Computed values

formula & space group & functional & formation energy from the elements [eV per atom] & observed \\
\hline
Zn$_{3}$O$_{9}$S$_{2}$ & P2$_{1}$/m, No. 11 & r²SCAN & -1.57 & Zn3O9S2 (phase not stated): formation enthalpy -2320.4 kJ/mol (298 K) \\